First-principles data

At the r2SCAN meta-GGA level, ZrSiC2 in P3m1 (-1.6% biaxial strain in the (0001) plane) shows a lowest optical phonon at the zone centre (negative if imaginary) of -42.98 cm⁻¹.
At the DFT (PBE) level, NaNdS₂ in R3̄m (+1% biaxial strain in the (0001) plane, other dimensions held) shows a lowest optical phonon at the zone centre (negative if imaginary) of 103.1 cm⁻¹.
At the CHGNet 0.3.0 (machine-learned potential) level, BaO₆PbSnTi in P4₂/mmc (-2.4% uniaxial strain along [001]) shows a volume of 13.5 Å³/atom.
According to PBE0@PBE, a 2D form of BiSbTe₃ (+1% biaxial strain in its plane) (remark: doubtful) has an ionization potential of 5.66 eV.
According to DFT (PBE), BCo₃Ge in I4/mcm has a magnetic moment of 0.00 μB/atom.
According to SevenNet-l3i5 (machine-learned potential), InN₂Sc in P4/mmm has an elastic constant C44 of 92.91 GPa.
At the r2SCAN meta-GGA level, Al₄AsGaP₄ in R3m shows a static dielectric constant of 10.0.
According to DFT (PBEsol), Br₂CsK in P3̄m1 (+1.5% biaxial strain in the (0001) plane, other dimensions held) (remark: without LO-TO splitting) has a highest zone-center phonon of 118 cm-1.
At the DFT (PBE) level, zinc blende CSi (remark: doubtful: it includes the strain energy of another functional's geometry) shows a formation energy of -0.27 eV/atom. In experiments on CSi (F-43m), the formation enthalpy is -62.7 kJ/mol (3C, 298 K).
At the PBEsol+D3(BJ) level, AsKMg in P4/nmm shows an electron effective mass of 0.15 m_e.
According to revPBE+D3(BJ), monoclinic Ge₂In₂O₇ (at 10 GPa) has a theoretical band gap of 2.31 eV. Measurements on Ge2In2O7 (C2/m) at ambient pressure find a band gap of 4.43 eV.
According to PET-OMat-S (machine-learned potential), PtPdAuCd in P2/m has a formation energy of -0.20 eV/atom.
At the DFT (PBE) level, Ag₁₀Cu₂SbSn₃ in Pm (-0.8% uniaxial strain along [010]) shows a density of states within about 0.4 eV of the Fermi level of 0.259 states/eV per atom.
At the PET-MAD-S 1.6 (machine-learned potential) level, Ag₆AlF₁₂Ga in R3̄m shows a formation energy of -2.00 eV/atom.
According to PBE+D3(BJ), ReSe₃TeW in P3m1 has a volume of 21.0 Å³/atom.
At the DFT (PBE) level, BiSbTe₄Tl₂ in C2/m shows a formation energy of -0.26 eV/atom.